formula & method & remark & breaking Mo-F bond distance at the TS [Å] & magnitude of the imaginary frequency at the transition state in the rigid-slab approximation [cm^-1] & transition-state net Bader charge of the adsorbate [e] & ZPE correction to the forward barrier [eV] \\
\hline
cleavage of fluorine from surface-bound MoF$_3$, with MoF$_2$ and F both staying adsorbed, on tetragonal MoSi$_2$(112) terminated by silicon & rev-vdW-DF2 & further bonds break past the saddle & 2.65 & 133 & -1.31 & -0.02 \\